DFT results

At the mBJ level, cubic CsSbN$_{2}$ (space group Fd$\bar{3}$m) (remark: doubtful) shows a m$_{h}$* (harmonic average over directions) of 1.660 m_e.

At the r²SCAN+D3(BJ) level, monoclinic YAlCl$_{6}$ (space group C2) ((001) plane strained biaxially by -1%) (remark: doubtful) shows a m$_{h}$* (harmonic average over directions) of 1.825 m_e.

According to SCAN+rVV10, monoclinic K$_{2}$PbHfSe$_{4}$ (space group P2/m) has a m$_{h}$* (harmonic average over directions) of 0.367 m_e.

At the r2SCAN meta-GGA level, Cd2HgS2Te (space group Cm) shows a m$_{h}$* (harmonic average over directions) of 0.169 m_e.